{"formula": "Hf₂NiAl₃", "sg": "R-3m, No. 166", "xc": "PBEsol+SOC", "electronic DOS in a window of about ±0.2 eV centered on the Fermi energy [states/eV per atom]": 0.885}
{"formula": "Mg2La3Sn", "sg": "Cmmm", "case": "+2.4% uniaxial strain along [010]", "xc": "M06-SX", "theoretical VBM–CBM gap [eV]": 0.00}